{"formula": "Cs4PdPtC4", "sg": "P-3m1, No. 164", "case": "Ag_Pd, 1 in 4", "xc": "SCAN", "remark": "doubtful", "net μ_spin per cell [μB]": 0.500, "maximum spin magnetic moment on a single atom [μB]": 0.017}
{"formula": "LiO4Br", "case": "Se substituting for Br in a sheet, 1 in 4", "xc": "DFT-PBEsol", "net μ_spin per cell [μB]": 1, "maximum spin magnetic moment on a single atom [μB]": 0.189}
{"formula": "HfWO5", "sg": "Pmma, No. 51", "case": "Nb_W, 1 in 4", "xc": "DFT-PBE", "remark": "doubtful", "net μ_spin per cell [μB]": 0.964}
{"formula": "TiSi2O6", "sg": "C222", "case": "Nb substituting for Ti, 1 in 4", "xc": "DFT-PBEsol", "net μ_spin per cell [μB]": 1}
{"formula": "ordered Hf0.6Zr0.4S0.6Se1.4", "sg": "P3m1, No. 156", "case": "Cl_S (site 3 of 3), 1 in 9", "xc": "rVV10", "remark": "doubtful", "net μ_spin per cell [μB]": 0.473, "maximum spin magnetic moment on a single atom [μB]": 0.061}
{"formula": "ordered AlSb0.25P0.25As0.5", "sg": "Pm, No. 6", "case": "neutral Va_As (site 2 of 2), 32-atom cell", "xc": "DFT (LDA)", "remark": "doubtful: the moment doesn't fit the electron count, so bands are partly filled on this k-mesh", "net μ_spin per cell [μB]": 0.545, "maximum spin magnetic moment on a single atom [μB]": 0.044}
{"formula": "Ba2SrTi3O9", "sg": "Pm, No. 6", "case": "N_O (site 1 of 9), 11.1% N", "xc": "SCAN", "net μ_spin per cell [μB]": 1, "maximum spin magnetic moment on a single atom [μB]": 0.573}
{"formula": "ordered Sn0.25Si0.75", "sg": "R3m, No. 160", "case": "Mg_Si (site 2 of 6), 1 in 24", "xc": "DFT (r2SCAN)", "remark": "doubtful", "net μ_spin per cell [μB]": 0.296, "maximum spin magnetic moment on a single atom [μB]": 0.031}